Simulation summary

Nb-Ru-In compound Nb₅Ru₆In [No. 10] / DFT-r2SCAN / colour CIELAB (L*): 81 / colour CIELAB (a*): 0.00 / colour CIELAB (b*): -1 / colour CIELAB (C*): 1